First-principles data

Within DFT-r2SCAN, Al on the Ru sublattice at the Σ9 (221)[1-10] symmetric tilt GB of CsCl-ordered RuAl (substituting on the most open Ru site, one antisite atom per 0.80 nm²) (remark: not checked against measurements) is found to have an E_seg vs. substitutional solute in bulk RuAl (E_seg < 0: segregation favored) of 0.33 eV.
Within DFT-r2SCAN, Ti substituting for Ru at the coincidence interface of RuAl(110) with Ti-terminated TiN(111) (one solute per 1.64 nm² of interface, lattice-matched at 13:21 surface cells with a 11.3° twist, mismatch strain of 1.7% and -1.2% taken up by TiN) (remark: not checked against measurements; an idealized interface, with no sites tried inside the TiN) is found to have a solute segregation energy to the energetically preferred site from a substitutional site in bulk RuAl (negative if bound) of 0.04 eV.